Computed values

According to r2SCAN, a neutral Cl monovacancy in a sheet of aluminium trichloride (32-atom supercell) has a net spin moment of the cell of 1 μB and a largest spin moment on one atom of 0.092 μB.